{"compound": "MnLi₂Br₄", "space_group": "Cmmm, #65", "method": "DFT-r2SCAN", "formation enthalpy [eV/atom]": -1.52}